First-principles data

r2SCAN+rVV10 run on free-standing Hf0.5Zr0.5O2 slab (parent phase: polar orthorhombic Pca21, orientation: (011), cation layers: 8), polar axis c, Hf and Zr in alternate planes, in-plane lattice relaxed, with areas as cut, with 1 × (OH⁻ added on the positive face and H⁺ added on the negative face) per 37 Å² cell (remark: not checked against measurements) finished: average M–O_2c bond length on the positive polar face = 1.99 Å, mean Bader charge of 2-coordinate oxygen at the positively polarised face = -1.26 e, average M–O_3c bond length on the positive polar face = 2.09 Å, mean Bader charge of 3-coordinate oxygen at the positively polarised face = -1.29 e, ⟨d(M–OH)⟩ for OH bound to 1 cation on the P+ face = 1.93 Å, average QTAIM charge of OH with 1 cation neighbor at the surface with positive polarization charge = -0.64 e